Calculated properties

short-circuited thin-film capacitor of (001)-oriented P4mm PbTiO₃ contacted by the NbO₂ planes of two SrNbO₃(001) electrodes, 17 cation planes thick, ending in PbO, cubic perovskite SrNbO3 strained to fit the film, started as one domain, polarity named as it started, planes counted from the interface that the polarization points away from
functional: r²SCAN+rVV10
remark: not checked against measurements; the film split into two opposed domains, so its polarization and field are only means; the relaxation didn't fully converge
out-of-plane polar displacement of cations relative to anions in cation layer 13: -0.25 angstrom
out-of-plane polar displacement of cations relative to anions in cation layer 14: -0.23 angstrom
out-of-plane polar displacement of cations relative to anions in cation layer 15: -0.37 angstrom
out-of-plane polar displacement of cations relative to anions in cation layer 16: -0.32 angstrom
out-of-plane polar displacement of cations relative to anions in cation layer 17: -0.51 angstrom